First-principles data

| Compound | Space group | System | Functional | Remark | Formation enthalpy [eV atom⁻¹] |
|---|---|---|---|---|---|
| tetragonal BaNaSeF | P4/nmm, no. 129 | - | SevenNet-0 (machine-learned potential) | - | -2.37 |
| Co4PdNi | Amm2 | - | DFT-r2SCAN | - | 0.04 |
| MgCdHg4S2Se4 | P1 | - | MACE-MPA-0 (machine-learned potential) | - | -0.44 |
| NaAg3ZrSe2S2 | Cmm2 | - | vdW-DF-cx | - | -0.74 |
| monoclinic ordered OsAl1.5Ga0.5 | C2, no. 5 | - | DFT-PBEsol | - | -0.44 |
| tetragonal Cs2GeCl5Br | I4mm, no. 107 | - | r2SCAN+D3(BJ) | doubtful: it includes the strain energy of another functional's geometry | -1.68 |
| cubic AlNb2Mo | Fm-3m, no. 225 | - | PET-OMat-S (machine-learned potential) | - | -0.08 |
| monoclinic Sn7Ge5Si2 | Cm, no. 8 | - | DFT-r2SCAN | - | 0.07 |
| Al5N2P2Sb | R3m | - | DFT-r2SCAN | - | -0.53 |
| NiCo3B2 | Fmm2 | - | SOGGA | doubtful: it includes the strain energy of another functional's geometry | -0.32 |
| rhombohedral Sn3PtS7Te | R3m, no. 160 | - | vdW-DF-C09 | doubtful: it includes the strain energy of another functional's geometry | -0.51 |
| Ti4FeCu3 | P4/mmm | - | DFT-PBEsol | - | -0.14 |
| monoclinic CrPd2Ag6 | C2/m, no. 12 | - | DFT-PBEsol | - | 0.06 |
| orthorhombic ordered Ga0.625Al0.375Bi | Amm2, no. 38 | - | PET-OMAD-S (machine-learned potential) | - | 0.08 |
| La4HfZrO10 | Amm2 | - | rSCAN | doubtful: it includes the strain energy of another functional's geometry | -3.77 |
| MgInF5 | C2/c | - | DFT-HSE06 | - | -3.09 |
| tetragonal ordered Hf0.25Zr0.75O2 | P-4m2, no. 115 | - | DFT (LDA) | doubtful: it includes the strain energy of another functional's geometry | -3.86 |
| tetragonal ordered Zr0.5Ti0.5NiGe2 | P4mm, no. 99 | - | DFT (LDA) | doubtful: it includes the strain energy of another functional's geometry | -0.60 |
| triclinic Cu2CdGeSeS3 | P1, no. 1 | ordered P1 structure with 50% unlike-atom pairs | DFT-HSE06 | - | -0.49 |
| monoclinic Ca4Cd2As2BiSb | Cm, no. 8 | - | PBEsol+D3 | doubtful: it includes the strain energy of another functional's geometry | -0.89 |
| rhombohedral Y4Zn3Ga | R-3m, no. 166 | - | DFT-r2SCAN | - | -0.49 |
| tetragonal CrCo4Al3 | P4/mmm, no. 123 | - | DFT (LDA) | - | -0.44 |
| orthorhombic ordered GeS0.25Se0.75 | Cmmm, no. 65 | - | DFT-PBEsol | - | -0.26 |
| Pb3Hg2S3Te2 | I-4m2 | - | DFT-HSE06 | - | -0.24 |
| trigonal HfTiNbN3 | P3m1, no. 156 | - | RPA@r2SCAN | - | -1.53 |
| monoclinic NiAg2CuO4 | P2/m, no. 10 | - | DFT-PBEsol | doubtful | -0.55 |
| monoclinic Ta2Mo4C3 | Cm, no. 8 | - | DFT-PBEsol | - | -0.33 |
| monoclinic Cr3W6Mo2 | C2/m, no. 12 | - | DFT-HSE06 | - | 0.37 |
| MnCo2Ga3 | P4/mmm | - | PET-OMat-S (machine-learned potential) | - | -0.22 |
| rhombohedral ordered In0.2Al0.8P0.8As0.2 | R3m, no. 160 | - | DFT-HSE06 | - | -0.61 |
| hexagonal ordered GaTe0.5S0.5 | P-6m2, no. 187 | ordered P3m1 structure with 0% unlike-atom pairs | DFT-r2SCAN | doubtful: it includes the strain energy of another functional's geometry | -0.55 |
| trigonal ordered Sn0.5Si0.5O2 | P312, no. 149 | ordered P312 structure with 12% unlike-atom pairs | MACE-MPA-0+D3(BJ) (machine-learned potential) | - | -2.19 |